Simulation summary

hydroxylated tetragonal SrTiO3(001), SrO-ended, with 3.3 OH that bridge two Sr and 3.3 lattice OH per nm²
functional: PBEsol ΔSCF on r2SCAN+rVV10 geometries
remark: its lab check passed, but had no case like this; the real surface's full reconstruction is left out; the surface is metastable, as it has a lower form; its calibration, in a metal, may not carry over
interior Sr 3d5/2 BE (depth ≈ 5 Å, vs. E_vac, one-point calibration to experiment): 136.07 eV
interior Ti 2p3/2 BE (depth ≈ 5 Å, vs. E_vac, one-point calibration to experiment): 460.08 eV